First-principles data

ordered GaTe0.5Se0.5, v_Se^{×} defect in a sheet, 32-atom supercell
functional: HISS
remark: doubtful
valence band maximum below the vacuum level: 5.79 eV

TiGeTe4 (Cmc21), sheet, 1 layer
functional: HISS+SOC
valence band maximum below the vacuum level: 5.00 eV

Cs2SrSn2Se4 (C2/m), (010) surface, 6.3 Å film
functional: DFT (PBEsol)
remark: doubtful: the cells may differ in a second way, such as a distortion that only some of them made, so their differences needn't come from the stated change
valence band maximum below the vacuum level: 4.29 eV

LiAlH4 (No. 88), (001) surface, film thickness 13.0 Å
functional: HSEsol
valence band maximum below the vacuum level: 7.20 eV

ordered ZnS0.6Se0.4 (No. 44), (100) surface, film thickness 5.8 Å
functional: DFT (PBEsol)
valence band maximum below the vacuum level: 5.85 eV

BaCrO4 (Cmcm), (100) surface, 7.7 Å film
functional: LDA+U
valence band maximum below the vacuum level: 7.22 eV

PBr5 (No. 57), (010) surface, film thickness 8.8 Å
functional: PBEsol+D3
valence band maximum below the vacuum level: 6.25 eV

HfZr2S6, sheet
functional: DFT (PBEsol)
valence band maximum below the vacuum level: 6.36 eV